With GGA-PBEsol, we obtain for LiAgSb₂O₄ (Pm) (remark: doubtful) a hole eff. mass (directional harmonic avg.) of 3.072 mₑ. With HSE06, we obtain for Na₂BeGeAs₂ (P3m1) a calculated max. energy gap near EF of 1.653 eV and a calculated HOMO-LUMO gap of 1.653 eV. With r2SCAN+rVV10, we obtain for Zr₂Ta₃WC₆ (P-3m1) a near-Fermi-level density of states (DOS, window half-width ≈ 0.4 eV) of 0.301 states/eV per atom. With r2SCAN+rVV10, we obtain for Ti₂CoCu (P4mm) a total magnetic moment per atom of 0.27 μB/atom. With r²SCAN, we obtain for the (10-10) facet of MoNi₃ (P6₃/mmc) (film 13.0 angstroms in thickness) an average nearest-neighbor distance of 2.455 angstrom, a distance between the top and bottom atomic planes of the slab of 11.38 angstrom and a smallest interatomic separation of 2.378 angstrom. Calculations on NbNiSn (P6₃/mmc) with r2SCAN+SOC yield a near-Fermi-level density of states (DOS, window half-width ≈ 0.4 eV) of 0.781 states/eV per atom. Calculations on a (110) film of Ta₃Cr (thickness ≈ 9 Å) with GGA-PBEsol yield a near-Fermi-level density of states (DOS, window half-width ≈ 0.2 eV) of 1.056 states/eV per atom. Calculations on the neutral H interstitial in Cs₂LaLuS₄ (P-3m1) (32-atom supercell) with HSE06 yield a calculated max. energy gap near EF of 1.542 eV, a calculated HOMO-LUMO gap of 0.620 eV, a total spin moment ms of the cell of 1 Bohr magnetons and a largest local magnetic moment (spin contribution) of 0.154 Bohr magnetons. Calculations on the (010) facet of CaZr₅N₆ (C2/m) (film 14.6 angstroms in thickness) with r2SCAN+SOC (remark: doubtful: it includes the strain energy of another functional's geometry) yield an E_surf of 3.19 J m-2. With TPSS, we obtain for Ti substituting for Y in YFeAl4 (Pmma) (1 in 4) a near-Fermi-level density of states (DOS, window half-width ≈ 0.4 eV) of 0.476 states/eV per atom. Calculations on a neutral Zr-on-Hf antisite defect (next to 5 Hf, 4 Pd and 4 Zr) in ordered Hf₁.₅Zr₀.₅Pd (P4mm) (24-atom simulation cell, with respect to the elemental phases) with vdW-DF3-opt2 yield a ΔEf of 0.06 eV. With PBEsol+DMFT, we obtain for NbWS₃Se (P1) a largest screened d-shell local moment in the paramagnetic phase of 0.134 Bohr magnetons, a max. d-shell μ_inst of 1.685 Bohr magnetons and a mass enhancement m*/m of 1.055.